Computed values

When a (100) slab of orthorhombic Ca3Rh [Pnma] (slab thickness = 7.6 Å) is calculated with r²SCAN, the surface energy γ is 0.61 J/m2.
We ran TPSSh on orthorhombic Sr2CaMgCl8 [Immm] (remark: doubtful: it includes the strain energy of another functional's geometry) and found that its excess enthalpy over a mechanical mixture of Cmmm SrCaCl4 and Cmmm SrMgCl4 is 1.904 meV atom⁻¹.